TiTaSi$_4$ (space group F222) by DFT-HSE06 → atomic volume 14.1 Å³/atom
GaAl$_6$BN$_8$ (space group F-43m), external pressure of 6 GPa by DFT-PBEsol (remark: without LO-TO splitting) → ω$_{max}$(Γ) 795 cm⁻¹
tetragonal barium peroxide, uniaxial strain ∥ [001]: +1.5% by r2SCAN+D3(BJ)-ATM → strain-induced change in total energy 1.459 meV per atom, uniaxial normal stress (compression negative) 1.827 GPa
InGaSSe (space group P63mc), +2.25% shear strain between [1-100] and [0001] by MACE-MPA-0+D3(BJ) (machine-learned potential) → strain-induced change in total energy 0.440 meV per atom, σ$_{shear}$ 0.241 GPa
Ge$_2$TeSe$_4$S$_2$ (space group C2), uniaxial strain ∥ [010]: -3% by DFT-HSE06 (remark: doubtful) → calculated lowest direct band-gap energy E$_{dir}$ 1.087 eV
ZrTiMo2Si4 (space group Pm) by HISS → N(E) within ~0.2 eV of E$_F$ 0.205 states/eV per atom
GdScCu$_2$O$_2$Te$_2$ (space group P4mm) by AM05+U (remark: doubtful) → reciprocal of the direction-averaged inverse hole effective mass 0.429 m₀
MgYZnGa (space group F-43m) by DFT-HSE06 → formation energy from the elements -0.42 eV atom⁻¹